single H substituting for one O in amorphous In–Zn oxide of composition In:Zn = 1:5, charge state +1, H–Zn bond lengths 1.76, 1.78 and 1.97 Å, nearest H–O distance 2.75 Å
functional: r2SCAN
remark: a learned potential made the glass; this method's wavenumbers just missed their lab check
highest harmonic wavenumber of H: 1293 cm-1
Bader charge of H: -0.48 e

O-site H (H_O) in a low-density amorphous InGaZnO4 model (5.24 g/cm³), charge +1, H coordinated by Ga at 1.62 Å and Zn at 1.73 Å, nearest-neighbour O of H at 2.69 Å
functional: r2SCAN
remark: a learned potential made the glass; this method's wavenumbers just missed their lab check
highest harmonic wavenumber of H: 1810 cm-1
Bader charge of H: -0.45 e

H interstitial in amorphous In-Ga-Zn-O (In:Ga:Zn = 1:1:4), charge -1, with H bonded to Zn at 1.81 Å, Ga at 1.85 Å, Zn at 2.22 Å, and 2.44 Å from the nearest O
functional: r2SCAN
remark: a learned potential made the glass; this method's wavenumbers just missed their lab check
highest harmonic wavenumber of H: 1163 cm-1
Bader charge of H: -0.50 e

an O vacancy holding one H in amorphous In-Ga-Zn oxide (In:Ga:Zn = 3:1:1), charge -1, with H bonded to Zn at 1.61 Å, In at 2.03 Å, and 2.44 Å from the nearest O
functional: r2SCAN
remark: a learned potential made the glass; this method's wavenumbers just missed their lab check
highest harmonic wavenumber of H: 1568 cm-1
Bader charge of H: -0.44 e

single H substituting for one O in amorphous In–Sn oxide of composition In:Sn = 9:1, q = -1, H–In = 1.90 and 2.02 Å, nearest O at 2.64 Å from H
functional: r2SCAN
remark: a learned potential made the glass; this method's wavenumbers just missed their lab check
highest harmonic wavenumber of H: 1326 cm-1
Bader charge of H: -0.48 e

single H substituting for one O in amorphous In–Ga oxide of composition In:Ga = 1:5, q = -1, H–Ga = 1.61 and 2.03 Å, nearest O at 2.56 Å from H
functional: r2SCAN
remark: a learned potential made the glass; this method's wavenumbers just missed their lab check
highest harmonic wavenumber of H: 1754 cm-1
Bader charge of H: -0.47 e

H interstitial in amorphous Ga-Zn-O (Ga:Zn = 1:5), charge state -1, H–Zn bond lengths 1.62, 1.75 and 2.23 Å, nearest H–O distance 2.64 Å
functional: r2SCAN
remark: a learned potential made the glass; this method's wavenumbers just missed their lab check
highest harmonic wavenumber of H: 1616 cm-1
Bader charge of H: -0.43 e

H interstitial in amorphous In-Sn-Zn-O (In:Sn:Zn = 3:1:2), charge -1, H coordinated by Zn at 1.58 Å and In at 1.96 Å, nearest-neighbour O of H at 2.49 Å
functional: r2SCAN
remark: a learned potential made the glass; this method's wavenumbers just missed their lab check
highest harmonic wavenumber of H: 1712 cm-1
Bader charge of H: -0.41 e

H_O (one H on an O site) in amorphous In-Ga-Zn oxide with In:Ga:Zn = 5:1:3, charge +1, H coordinated by Zn at 1.64 Å and In at 2.33 Å, nearest-neighbour O of H at 2.73 Å
functional: r2SCAN
remark: a learned potential made the glass; this method's wavenumbers just missed their lab check
highest harmonic wavenumber of H: 1475 cm-1
Bader charge of H: -0.46 e

H interstitial in amorphous Ga-Zn-O (Ga:Zn = 5:1), q = -1, d(H–Ga) = 1.56 Å, d_min(H···O) = 2.43 Å
functional: r2SCAN
remark: a learned potential made the glass; this method's wavenumbers just missed their lab check
highest harmonic wavenumber of H: 1919 cm-1
Bader charge of H: -0.37 e

H_O (one H on an O site) in amorphous In-Ga-Zn oxide with In:Ga:Zn = 4:2:3, charge -1, H coordinated by Ga at 1.57 Å and Zn at 2.13 Å, nearest-neighbour O of H at 2.52 Å
functional: r2SCAN
remark: a learned potential made the glass; this method's wavenumbers just missed their lab check
highest harmonic wavenumber of H: 1850 cm-1
Bader charge of H: -0.45 e

interstitial H in amorphous Ga-Zn oxide (Ga:Zn = 2:1), charge -1, with H bonded to Zn at 1.72 Å, Zn at 1.73 Å, and 2.65 Å from the nearest O
functional: r2SCAN
remark: a learned potential made the glass; this method's wavenumbers just missed their lab check
highest harmonic wavenumber of H: 1403 cm-1
Bader charge of H: -0.46 e